DFT results

Q: What does r2SCAN ΔSCF on r2SCAN+rVV10 geometries give for an F atom (bonded to C; one of 6 alike) of intact adsorbed hexafluoroacetylacetone (enol) on clean Rh(111) surface (at a coverage of 1.01/nm²) (remark: not checked against measurements)?
A: The core-level F 1s binding-energy shift (relative to F bonded to C in gaseous Hhfac, a mean over 6 such atoms, after adding the adsorbate-free surface's work function) is -2.38 eV, the initial-state part of the F 1s shift (relative to F bonded to C in gaseous Hhfac, a mean over 6 such atoms, after adding the adsorbate-free surface's work function) is -0.31 eV and the final-state (screening) part of the F 1s shift (relative to F bonded to C in gaseous Hhfac, a mean over 6 such atoms, after adding the adsorbate-free surface's work function) is -2.07 eV.

Task: estimate the r2SCAN ΔSCF on r2SCAN+rVV10 geometries result for an F atom (in HF, which has no bond to the surface; bonded to H; donating an H bond to O) of reacted SF4 (split into F2OS (with O from the slab, with no bond to the surface), HF (with H from the slab, with no bond to the surface) and F (on Al)) on amorphous Al2O3 with 7.2 OH groups/nm² (at a coverage of 0.90/nm²) (remark: not checked against measurements; one small patch, and a learned potential made the glass; the surface is metastable, as it has a lower form; other products may be lower).
Answer: ΔBE F 1s vs. gaseous SF4 reference averaged over 4 F atoms bonded to S -3.24 eV, initial-state F 1s core-level shift vs. F bonded to S in gas-phase SF4, averaged over 4 such atoms -2.88 eV and CLS_FS of F 1s with respect to F bonded to S in gaseous SF4, a mean over 4 such atoms -0.36 eV

Q: What does PBEsol ΔSCF on r2SCAN+rVV10 geometries give for an F atom (bonded to W; one of 6 alike) of intact adsorbed WF6 on β-Si3N4(10-10) surface with 4.5 NH2 and 4.5 NH groups per nm² (at a coverage of 0.76/nm²) (remark: not checked against measurements; a bond of the surface opens; less sure, as electrons probably drifted into a level that the hole pulls down)?
A: The ΔBE(F 1s) vs. F bonded to W in WF6(g) is -4.48 eV.

Task: estimate the PBEsol ΔSCF on r2SCAN+rVV10 geometries result for an F atom (in C4F5; bonded to C; F-C 1.31 Å; one of 4 alike) of reacted hexafluorobutadiene (split into C4F5 (on Si) and F (on Si)) on Si(100)-(2×1):F with F–Si–Si–F dimers (at a coverage of 0.85/nm²) (remark: not checked against measurements; other products may be lower).
Answer: F 1s BE shift from gas-phase C4F6 F bonded to C with a 1.31 Å F–C bond -0.90 eV

Q: What does RPBE ΔSCF on r2SCAN+rVV10 geometries give for an F atom (bonded to C; F-C 1.35 Å; one of 3 alike) of intact adsorbed hexafluoroacetylacetone (enol) on bare Ru(0001) (coverage 0.99 per nm²) (remark: not checked against measurements)?
A: The core-level F 1s binding-energy shift (relative to F bonded to C in gaseous Hhfac, F-C 1.35 Å, after adding the adsorbate-free surface's work function) is -2.22 eV.

Task: estimate the r2SCAN ΔSCF result for a pair made of In substituting for Ga and F substituting for N (In_Ga–F_N) in GaN (charge +2, atom: F with 3 Ga at 2.17 to 2.26 Å and 1 In at 2.27 Å, part of the defect) (remark: such values missed their lab check, which had only other elements).
Answer: F 1s core-level binding energy shift relative to substitutional F on the N site in charge state +2 0.15 eV, initial-state component of the F 1s XPS chemical shift, referenced to fluorine substituting for nitrogen in the +2 charge state 0.12 eV and core-hole screening contribution to the F 1s binding-energy shift with respect to substitutional F_N with charge +2 0.03 eV

Task: estimate the HSE06 ΔSCF on r2SCAN+rVV10 geometries result for an F atom (bonded to Hf, and to Zr of the surface; one of 2 alike) of intact adsorbed HfF4 on hydroxyl-covered monoclinic ZrO2(-111) with a bridging OH density of 4.5 × 10¹⁴ cm⁻² (at a coverage of 0.75/nm²) (remark: not checked against measurements; a bond of the surface opens).
Answer: ΔBE(F 1s) vs. F bonded to Hf in HfF4(g) -2.45 eV

Q: What does RPBE ΔSCF on r2SCAN+rVV10 geometries give for an F atom (bonded to C; one of 7 alike) of intact adsorbed octafluorocyclobutane on bare (001) surface of C54-TiSi2 (at a coverage of 0.64/nm²) (remark: not checked against measurements; the thin slab distorts; the surface is metastable, as it has a lower form; at best metastable, as a reacted form is lower; a charge-transfer final state, so the main line may lie higher)?
A: The F 1s binding energy shift relative to F bonded to C in gas-phase C4F8 (work function of the adsorbate-free surface added) is -2.13 eV.

Task: estimate the PBEsol ΔSCF on r2SCAN+rVV10 geometries result for an F atom (bonded to Hf of the surface; accepting an H bond from O) of reacted XeF2 (split into Xe (with no bond to the surface) and 2 × F (on Hf)) on hydroxylated monoclinic HfO2(-111), with 2.3 terminal OH, 2.3 bridging OH and 2.3 H2O per nm² (coverage 0.76 per nm²) (remark: not checked against measurements; other products may be lower).
Answer: ΔBE(F 1s) vs. F bonded to Xe in XeF2(g) -2.95 eV

Q: What does r2SCAN ΔSCF on r2SCAN+rVV10 geometries give for an F atom (bonded to C; F-C 1.38 Å; one of 3 alike) of intact adsorbed hexafluoroacetylacetone (enol) on bare Mo(110) (coverage 0.89 per nm²) (remark: not checked against measurements)?
A: The core-level F 1s binding-energy shift (relative to F bonded to C in gaseous Hhfac, a mean over 3 such atoms, after adding the adsorbate-free surface's work function) is -2.34 eV, the initial-state part of the F 1s shift (relative to F bonded to C in gaseous Hhfac, a mean over 3 such atoms, after adding the adsorbate-free surface's work function) is 0.28 eV and the final-state (screening) part of the F 1s shift (relative to F bonded to C in gaseous Hhfac, a mean over 3 such atoms, after adding the adsorbate-free surface's work function) is -2.62 eV.

Task: estimate the PBEsol ΔSCF on r2SCAN+rVV10 geometries result for an F atom (bonded to Si of the surface) of reacted NF3 (split into FN (on Ge and Si), F (on Si) and F (on Ge)) on Si0.5Ge0.5(100)-(2×1), with one Cl on each dimer atom (coverage 0.82 per nm²) (remark: not checked against measurements; one random arrangement of the alloy; other products may be lower).
Answer: ΔBE(F 1s) vs. F bonded to N in NF3(g) -3.39 eV

Task: estimate the PBEsol ΔSCF on r2SCAN+rVV10 geometries result for an F atom (bonded to Si of the surface) of adsorbed atomic F on amorphous SiO2 with 4.1 OH per nm² (coverage 0.69 per nm²) (remark: not checked against measurements; one small patch, and a learned potential made the glass; the surface is metastable, as it has a lower form; a bond of the surface opens).
Answer: ΔBE(F 1s) vs. F bonded to H in HF(g) -1.40 eV

Task: estimate the PBEsol ΔSCF on r2SCAN+rVV10 geometries result for an F atom (bonded to I, and to Cu of the surface; F-I 2.13 Å, F-surface Cu 2.12 Å; one of 2 alike) of intact adsorbed IF5 on clean Cu(111) surface (at a coverage of 1.14/nm²) (remark: not checked against measurements; partly dissociated, with a bond stretched by over 18%).
Answer: ΔEB(F 1s) + Φ(adsorbate-free surface), relative to the average over 5 F bonded to I in gaseous IF5 -4.78 eV

Q: What does PBEsol ΔSCF on r2SCAN+rVV10 geometries give for an F atom (in a molecule with no bond to the surface; bonded to Xe; accepting an H bond from O; one of 2 alike) of intact adsorbed XeF2 on amorphous InGaZnO4 with 6.9 OH groups/nm² (at a coverage of 0.86/nm²) (remark: not checked against measurements; one small patch, and a learned potential made the glass; the surface is metastable, as it has a lower form; at best metastable, as a reacted form is lower; less sure, as electrons probably drifted into a level that the hole pulls down; a charge-transfer final state, so the main line may lie higher)?
A: The ΔBE(F 1s) vs. F bonded to Xe in XeF2(g) is -1.56 eV.

Q: What does PBEsol ΔSCF on r2SCAN geometries give for a pair made of a vacancy on the Ge sublattice and F substituting for O (V_Ge–F_O) in alpha-quartz GeO2 (space group P3121, #152) (charge -1, atom: F with 1 Ge at 1.72 Å, part of the defect) (remark: such values missed their lab check, which had only other elements)?
A: The F 1s core-level binding energy shift relative to substitutional F on the O site in charge state +1 is -2.99 eV.

Q: What does PBEsol ΔSCF on r2SCAN+rVV10 geometries give for an F atom (bonded to 2 Zn of the surface) of the adsorbed product of the step WF6 → WF5* + F* on clean (10-10) surface of wurtzite ZnO (at a coverage of 0.75/nm²) (remark: not checked against measurements; the product may have lower forms)?
A: The ΔBE(F 1s) vs. F bonded to W in WF6(g) is -4.38 eV.

Q: What does PBEsol ΔSCF on r2SCAN geometries give for a pair made of Ti substituting for Hf and F substituting for O (Ti_Hf–F_O) in hafnon (HfSiO4) (charge +1, atom: F with 1 Si at 1.66 Å and 1 Hf at 2.22 Å, part of the defect) (remark: such values missed their lab check, which had only other elements)?
A: The F 1s core-level binding energy shift relative to substitutional F on the O site in charge state +1 is -0.26 eV.

Task: estimate the PBEsol ΔSCF on r2SCAN+rVV10 geometries result for an F atom (bonded to Ti of the surface; F-surface Ti 1.95 Å) of reacted NF3 (split into NO (with O from the slab, with no bond to the surface) and 3 × F (on Ti)) on clean anatase-TiO2(101) slab (at a coverage of 0.86/nm²) (remark: not checked against measurements; other products may be lower; less sure, as electrons probably drifted into a level that the hole pulls down).
Answer: ΔBE(F 1s) vs. F bonded to N in NF3(g) -4.97 eV

Q: What does r2SCAN ΔSCF on r2SCAN+rVV10 geometries give for an F atom (in C4F3; bonded to C; F-C 1.33 Å) of reacted hexafluorobutadiene (split into 3 × F (on La) and C4F3 (on La and O)) on pristine hexagonal La2O3(0001) (at a coverage of 0.83/nm²) (remark: not checked against measurements; other products may be lower; a little less sure, as it converged slowly)?
A: The F 1s BE shift from gas-phase C4F6 F bonded to C with a 1.31 Å F–C bond is -2.09 eV and the final-state (screening) part of the F 1s shift (relative to F bonded to C in gaseous C4F6, F-C 1.31 Å) is -1.38 eV.